B₂AsSb [R3m] ([11̄00] axis strained uniaxially by -1.5%) was studied in evGW0@r²SCAN, where its theoretical lowest direct bandgap equals 2.281 eV. Within MS2, InAl₂P₂As [I4̄m2] (under uniaxial strain of -3.6% in the [110] direction, other dimensions fixed) is found to have a theoretical lowest direct bandgap of 2.067 eV. Within HSE, Cs₂K₂Cd₄AsP₃ [Cm] (P = 2 GPa) is found to have a theoretical lowest direct bandgap of 1.032 eV. TlCu₂InCl₆ [R3̄] (P = 1 GPa) was studied in evGW0@r²SCAN, where its theoretical lowest direct bandgap equals 3.394 eV. Within M05, Mg₂Zn₂S₃Te [R3m] ((0001) biaxial strain, ε = -0.75%) is found to have a theoretical lowest direct bandgap of 2.171 eV. SrCaBiBr [R3m] was studied in GGA-PBEsol, where its theoretical lowest direct bandgap equals 0.544 eV. SeS₂ [C2] (under uniaxial strain of +1.5% in the [010] direction, other dimensions fixed) was studied in BEEF-vdW (remark: doubtful: it relaxed to a cell whose proportions differ from the given one's by over 8%), where its theoretical lowest direct bandgap equals 2.148 eV. Zn₅S₄Te [I4̄m2] was studied in PBE0-1/3, where its theoretical lowest direct bandgap equals 3.404 eV, its G_H equals 32.40 GPa, its Hill-averaged Young's modulus equals 84.31 GPa, its c11 equals 124.6 GPa, its c12 equals 32.64 GPa and its c13 equals 56.86 GPa. Within GW (G₀W₀@HSE06), In₄AlAs₅ [I4̄] (at the lattice parameters of In₄AlP₅) is found to have a theoretical lowest direct bandgap of 1.637 eV. SnGeSi6 [P-42m] (+1.2% biaxial strain in the (001) plane) was studied in r²SCANh, where its theoretical lowest direct bandgap equals 0.816 eV. Experiment gives unstrained SnSe2 (CdI2 type (C6), P-3m1) a smallest direct gap of 1.62 eV (direct transition, optical absorption). SnSe₂ [I4̄2d] ([110] axis strained uniaxially by -4.5%) was studied in r²SCAN, where its theoretical lowest direct bandgap equals 1.589 eV. Within rev-vdW-DF2, Mg₃BN₃ [P6₃/m] (P = 3 GPa) is found to have a theoretical lowest direct bandgap of 2.716 eV.